crystal  space group  system  theory  remark  result
CaRuCu2  R3m  -  r2SCAN  -  density 5.913 g/cm³; mean distance to the nearest neighbour 2.523 Å; lattice constant a 4.200 Å; lattice constant c 14.79 Å; mean distance from the Ru site to its 7 nearest neighbours 2.510 Å
NaIrS2  R-3m  -  MACE-MPA-0 (machine-learned potential)  -  elastic constant C11 125.0 GPa; elastic constant C12 41.89 GPa; elastic constant C13 34.13 GPa; elastic constant C33 106.6 GPa; elastic constant C44 -10.31 GPa
In3GaAl2As6  P-4m2  -  r2SCAN  -  density 4.980 g/cm³; mean distance to the nearest neighbour 2.515 Å; lattice constant a 4.159 Å; lattice constant c 17.69 Å; mean distance from the As site to its 4 nearest neighbours 2.551 Å
Ta4Pd  Fmmm  -  EAM (force field)  doubtful: it relaxed to a cell whose proportions differ from the given one's by over 8%  volume 18 Å³/atom
Sr2BiTaO6  Fm-3m  -  GW (G0W0 from r²SCAN)  -  theoretical band gap 3.4 eV
NaLaOsH6  F-43m  -  r²SCAN+rVV10+SOC  -  mean electron mass 0.80 m_e
Sr2ThLi2Se5  C2/m  -  PBEsol  -  theoretical smallest direct gap 1.458 eV
Y2In2Se5S  Cm  -  LDA  doubtful: it includes the strain energy of another functional's geometry  energy of mixing from YInSe3 and YInS3 in the P3m1 structure 24.89 meV/atom
ZrHf2Ru3  P4/mmm  -  PBEsol  without LO-TO splitting  top optical phonon 251 cm-1
ordered Pt2Ge0.5Si0.5  P4/mmm  -  PET-OMat-S (machine-learned potential)  -  bulk modulus 182 GPa
Cs2KCo3Se6  C2/m  (100) plane strained biaxially by +2.4%, remaining dimensions unchanged  HSE06  -  lowest optical phonon at the zone centre (negative if imaginary) 32.60 cm⁻¹
Rb2Te  P4/nmm  -  r2SCAN  without LO-TO splitting  top optical phonon 104 cm-1
Cu2SnGeTe4  I-42m  -  PBEsol  -  volume 30 Å³/atom
Nb3CN2  Cm  -  PET-OMAD-S (machine-learned potential)  -  energy of formation -1.0 eV/atom
SiSSe  C2/m  (001)-plane biaxial strain: -1.5%  vdW-DF3-opt1  doubtful: it relaxed to a cell whose proportions differ from the given one's by over 8%  energy relative to the unstrained cell 2.876 meV/atom; mean in-plane stress, positive in tension -1.207 GPa
Ru3Al5  Pmm2  -  PET-MAD-S 1.6 (machine-learned potential)  -  shear modulus (Hill average) 65.14 GPa; Young's modulus (Hill average) 169.6 GPa; Poisson's ratio (Hill average) 0.302; longitudinal speed of sound in a polycrystal 5.994 km/s; transverse speed of sound in a polycrystal 3.191 km/s; elastic Debye temperature 438.2 K